NiCoFe2 (Pmmm), (110) surface plane, 6.1 Å thick film / MEAM (force field) / surface energy: 2.02 J/m²
Au2O3 (Fdd2), (010) surface, 9.6 Å film / SevenNet-0+D3(BJ) (machine-learned potential) / surface energy: 1.01 J/m²
Al5NiPt2Ru2 (P4mm), (110) surface plane, 8.7 Å thick film / PBE / surface energy: 1.52 J/m²
BeMgO2 (P3m1), (11-20) surface plane, 13.5 Å thick film / PBEsol / surface energy: 0.58 J/m²
rock-salt LuS, (110) surface plane, 9.4 Å thick film / PBE (remark: doubtful: it includes the strain energy of another functional's geometry) / surface energy: 1.12 J/m²
hcp Ag (P63/mmc), (0001) surface plane, 12.1 Å thick film / WC (remark: doubtful: it includes the strain energy of another functional's geometry) / surface energy: 1.01 J/m² [observed: Ag (Fm-3m): mean surface energy = 1.13 J/m²]
NbZr2N3 (P-3m1), (10-10) surface plane, 11.1 Å thick film / PBE / surface energy: 2.26 J/m²
beta-MnO2 (P42/mnm), (100) surface, 6.7 Å film / PBEsol (remark: not the ground state; doubtful: it includes the strain energy of another functional's geometry) / surface energy: 1.14 J/m²
Mg2SnZn3S3Se3 (P31m), (10-10) surface, 18.1 Å film / r2SCAN+D3(BJ)-ATM (remark: doubtful: it includes the strain energy of another functional's geometry) / surface energy: 0.37 J/m²
LiI (Fm-3m), (001) surface, 11.8 Å film / PBEsol / surface energy: 0.12 J/m²
NiPt2Co (Pmmm), (110) surface plane, 4.3 Å thick film / PBEsol / surface energy: 2.09 J/m²
Ta2Nb3WC6 (C2/m), (100) surface, 4.7 Å film / r2SCAN (remark: doubtful: it includes the strain energy of another functional's geometry) / surface energy: 3.26 J/m²